Calculated properties

## tetragonal V<sub>2</sub>Mn<sub>3</sub>Al (P4/mmm), Re incorporated on the Mn sublattice (Re<sub>Mn</sub>) (next to 6 Mn and 8 V), site fraction 1/12
PBEsol results
substitution energy: 0.12 eV

## Mg3Y3CuZn2 (P-62m), (10-10) surface, 6.4 Å film
r²SCAN results
work function φ: 3.00 eV

## hexagonal HfRh<sub>6</sub>SiP<sub>3</sub> (P-6)
r²SCAN results
DOS within ~0.4 eV of E<sub>F</sub>: 0.427 states/eV per atom

## Ag4Cd2Si2SeSTe6 (P1, triclinic)
PBEsol results
remark: doubtful: the gap is so narrow that the bands may be inverted
electron band mass: 0.08 m_e

## trigonal K<sub>2</sub>NaAg<sub>3</sub>C<sub>6</sub>N<sub>6</sub> (P-31m), B incorporated on the C sublattice (B<sub>C</sub>), site fraction 1/12
DD-RSH-CAM results
theoretical energy of the lowest unoccupied state relative to the highest occupied state: 3.155 eV
total magnetization of the cell: 1 Bohr magnetons
largest single-site spin moment (m<sub>max</sub>): 0.102 Bohr magnetons

## monoclinic YSc<sub>3</sub>Al<sub>2</sub>N<sub>6</sub> (C2/m), neutral missing N atom (v<sub>N</sub>) (next to 1 Al, 3 Sc and 2 Y), pure-element reservoirs, 36-atom supercell
rev-vdW-DF2 results
remark: doubtful: it includes the strain energy of another functional's geometry
E<sub>form</sub>: 3.81 eV

## tetragonal Cs<sub>2</sub>SnCl<sub>2</sub>At<sub>2</sub> (I4/mmm), (100) face, t<sub>film</sub> = 13.9 Å
HSE06 results
mean nearest-neighbour distance: 3.138 Å
film thickness (nucleus to nucleus): 11.34 Å
shortest interatomic distance: 2.651 Å

## monoclinic GaAl<sub>6</sub>As<sub>6</sub>Sb (Cm), neutral interstitial H atom (H<sub>i</sub>), calculated in a cell of 42 atoms
HSE06 results
theoretical width of the largest electronic gap close to E<sub>F</sub>: 1.706 eV
theoretical energy of the lowest unoccupied state relative to the highest occupied state: 0.000 eV

## tetragonal CaSc<sub>4</sub>Pd<sub>5</sub> (P4/mmm), (110) face, t<sub>film</sub> = 7.0 Å
PBEsol results
γ<sub>surf</sub>: 1.23 J m-2

## tetragonal TaCu<sub>5</sub> (P4/mmm)
EAM (force field) results
lowest Γ-point phonon frequency excluding acoustic modes (imaginary reported as negative): 75.62 cm⁻¹

## tetragonal Rb<sub>3</sub>MgH<sub>5</sub> (I4/mcm), Au incorporated on the Mg sublattice (Au<sub>Mg</sub>), site fraction 1/4
HSE06 results
theoretical width of the largest electronic gap close to E<sub>F</sub>: 1.565 eV
theoretical energy of the lowest unoccupied state relative to the highest occupied state: 0.962 eV
total magnetization of the cell: 1 Bohr magnetons
largest single-site spin moment (m<sub>max</sub>): 0.198 Bohr magnetons

## orthorhombic MgTe<sub>2</sub> (Pnnm), Be incorporated on the Mg sublattice (Be<sub>Mg</sub>), site fraction 1/16
HSE12 results
theoretical width of the largest electronic gap close to E<sub>F</sub>: 1.650 eV
theoretical energy of the lowest unoccupied state relative to the highest occupied state: 1.650 eV

## cubic WPd<sub>12</sub> (Im-3), neutral W-on-Pd antisite defect (W<sub>Pd</sub>), calculated in a cell of 26 atoms
r²SCAN results
mean outward relaxation of the nearest neighbours around the defect: -0.037 Å
largest displacement of a host atom: 0.095 Å

## monoclinic CsRbNa<sub>2</sub>Cu<sub>2</sub>P<sub>2</sub> (Pm)
r²SCAN results
V/N: 27.5 A^3/atom

## Lu2ZrO5 (Cmcm), (001) surface, 10.7 Å film
HISS+SOC results
remark: doubtful: it includes the strain energy of another functional's geometry
γ<sub>surf</sub>: 1.50 J m-2

## cubic perovskite SrFeO<sub>3</sub> (Pm-3m), Rh incorporated on the Fe sublattice (Rh<sub>Fe</sub>), x_Rh = 25%
PBEsol+SOC results
DOS within ~0.4 eV of E<sub>F</sub>: 0.367 states/eV per atom
total magnetization of the cell: 11.2 Bohr magnetons
largest single-site spin moment (m<sub>max</sub>): 2.686 Bohr magnetons
maximum magnitude of the site-projected orbital moment: 0.024 Bohr magnetons